Simulation summary

Si at the Ga position neighboring a N-site vacancy in wurtzite gallium nitride (total spin moment of 1 μB in the +3 charge state and 0 μB in the +2 charge state, with a metastable structure in the +2 charge state) was studied in hybrid DFT (HSE06) (remark: one charge is never the lowest (negative U); the pair isn't bound at some charges; such energies were too low in their lab check), where its vertical emission energy for recombination of a conduction band electron with the defect in charge state +3 equals 1.78 eV and its vertical optical transition energy for hole ionization at q = +3 equals 1.43 eV.

a free-standing (-101) film of 10 cation layers cut from monoclinic (P21/c) Hf0.5Zr0.5O2 (Hf and Zr in alternate planes, bare) was studied in r2SCAN+rVV10 (remark: not checked against measurements), where its effective coordination number (ECoN) of cation layer 1, counted from the surface (average of the two surfaces) equals 4.9, its effective coordination number (ECoN) of cation layer 2, counted from the surface (average of the two surfaces) equals 6.8, its effective coordination number (ECoN) of cation layer 3, counted from the surface (average of the two surfaces) equals 6.7, its effective coordination number (ECoN) of cation layer 4, counted from the surface (average of the two surfaces) equals 6.8 and its effective coordination number (ECoN) of cation layer 5, counted from the surface (average of the two surfaces) equals 6.8.

Within transition-state theory on optB88-vdW//r2SCAN+rVV10, the reaction [C5H14NSi]* + Hf(OiPr)4 → OiPr* + [C5H14NSi]Hf(OiPr)3* (Hf(OiPr)4 = tetraisopropoxohafnium) at a full inhibitor layer of (dimethylamino)trimethylsilane (bound by SiMe3(NMe2) → SiC5H14N* + ½ H2; 1.9 per nm²) on clean Ru(0001) (at a gas pressure of 10 Pa, in a 1.57 nm² simulation cell) (remark: not checked against measurements; an unconfirmed saddle; the product can fall back, so it assumes a further step that takes 1 s; with estimated vibrations) is found to have a log₁₀ of the net reaction rate per surface site (s⁻¹) at 150 °C, side reactions ignored of -18.0, a log₁₀ of the net reaction rate per surface site (s⁻¹) at 250 °C, side reactions ignored of -17.8 and a log₁₀ of the net reaction rate per surface site (s⁻¹) at 350 °C, side reactions ignored of -17.6.

Within DFT (r2SCAN), V on Al's site paired with one Al vacancy in Al3V in I4/mmm (D022 structure) (remark: not checked against measurements; uses lower magnetic states in which it wasn't relaxed) is found to have a binding energy of the complex (Al vacancy and V on Al's site, positive means attraction) of 0.25 eV.

Within RPBE//PBE0-D3(BJ), the gas-phase reaction tmeda → CH3N(CH3)CHCH2 + HN(CH3)2 (tmeda: tetramethylethylenediamine) (remark: not checked against measurements) is found to have a ΔH_rxn at 298 K of -0.5 kJ mol⁻¹.

Within RPBE, cubic germanium (Ge) in Fd-3m (uniaxial tension along [100] superimposed on a constant hydrostatic pressure of 4 GPa, other stress components relaxed, stress and strain relative to the hydrostatic state) (remark: not checked against measurements) is found to have a tensile σ_ideal (first true-stress peak) of 15.7 GPa and an engineering tensile strain at peak stress of 23.6 %.

Within DFT (r2SCAN), an O atom (neighbours Ga at 1.81 Å (which has 3 O), Ga at 1.88 Å (4 O), Ga at 1.97 Å (5 O); 1.96 Å from the defect) at an O vacancy holding one H (charge 0; as H on metal; the missing O was bonded to 3 Ga; nearest metals Ga at 1.6 Å, Ga at 1.7 Å, Ga at 1.9 Å, Zn at 3.2 Å and Ga at 3.3 Å) in amorphous Ga-Zn-O with Ga:Zn = 5:1 (remark: not checked against measurements; a learned potential made the glass; this form is never the stable one in HSE06) is found to have a ¹⁷O Fermi contact term of -40.8 MHz, a smallest-magnitude principal value of the ¹⁷O hyperfine tensor of -24.2 MHz, a ¹⁷O hyperfine principal value (intermediate in magnitude) of -24.5 MHz and a ¹⁷O hyperfine tensor eigenvalue of greatest magnitude of -73.7 MHz.

cubic zinc-blende GaN with 8.33% of the cations substituted by Zn and 8.33% by Ti (cell and ions relaxed to zero stress, single Ga40Zn4Ti4N48 SQS cell) was studied in DFT-PBEsol (remark: not checked against measurements), where its unit-cell dimension a equals 4.511 angstrom.

Within transition-state theory on rev-vdW-DF2//r2SCAN+rVV10, the reaction [C2H3O2]* + AlMe3 → Me* + [C2H3O2]AlMe2* (AlMe3 = trimethylaluminium) at a full inhibitor layer of acetic acid (bound by AcOH → C2H3O2* + ½ H2; 7.4 per nm²), less one molecule per cell, on bare W(110) (1.48 nm² cell, gas at 10 Pa) (remark: not checked against measurements; from a constrained structure, not a true saddle; with estimated vibrations) is found to have a log10(k/s⁻¹) from the adsorbed state at 250 °C of -11.5.

Within DFT (r2SCAN), interstitial B at the Σ9 (221)[1-10] STGB in NiAl (CsCl type) (lowest-energy site, one solute atom per 0.74 nm²) is found to have a shortest B-Ni distance from the solute of 1.96 angstrom, a shortest B-Al distance from the solute of 2.12 angstrom and a V_Voronoi of the B solute of 8.5 Å^3.

the gas-phase ion-pair formation e⁻ + benzotriazole → C6H4N3⁺ (SMILES c1ccc2c(c1)[N]N=N2) + H⁻ + e⁻ was studied in CCSD(T)//ωB97X-D3(BJ) (remark: not checked against measurements; a ground state's spin is unsure), where its thermochemical reaction threshold ΔE(0 K) equals 12.69 eV.

the gas-phase reaction Al(iPr)3 → AlH(iPr)2 + propene was studied in r2SCAN-D4//PBE0-D3(BJ) (remark: not checked against measurements), where its heat of reaction at 298 K (ΔH, negative if exothermic) equals 103.0 kJ mol⁻¹.

Within detailed balance with unit sticking on r2SCAN+rVV10//rev-vdW-DF2, CH3NCH2 adsorbed on Sc/Si-terminated ScSi(010) (axes c < a < b) (remark: the same calculation in rev-vdW-DF2 missed its lab check on binding energies; the program warned about an electronic state) is found to have a desorption rate constant at 200 °C, log10(k/s⁻¹) of -2.7, a desorption rate constant at 300 °C, log10(k/s⁻¹) of 0.7 and a desorption rate constant at 400 °C, log10(k/s⁻¹) of 3.0.

The removal of one surface atom as GeH2(g) on Si0.5Ge0.5(100)-(2×1) with one H per dimer atom, after adsorption of 2.4 HCl per nm² (cell area 1.23 nm²) was studied in HSE06//r2SCAN+rVV10 (remark: not checked against measurements; a rebuilt layer, which a real surface needn't reach; an upper bound; one random arrangement of the alloy), where its lowest removal energy found among the sites, with any ligands supplied by the surface equals 2.63 eV.

The etch step (*C)3SiH + CF3(g) → (*C)3Si• + CHF3(g) (CF3• taking H) on 4H-SiC(0001), with one H on each top Si atom (0.98 nm² cell) was studied in r2SCAN+rVV10 (remark: on the hexagonally stacked one of this polytype's two terraces), where its highest occupied level of the slab relative to the vacuum level before reaction equals -6.13 eV, its energy of the lowest unoccupied state of the initial slab, referenced to vacuum equals -3.29 eV and its μ⊥(TS) − μ⊥(initial surface) per cell, positive toward the vacuum equals -0.14 e Å.

Within B2GP-PLYP-D3(BJ)//ωB97X-D3(BJ), the gas-phase dissociation CH2=CMeCOOMe → CH3C(CH2)C(O)OCH2 + H (parent molecule: methyl methacrylate) (remark: not checked against measurements; a structure keeps a stray imaginary mode) is found to have an energy required to break the bond at T = 0 K of 4.11 eV.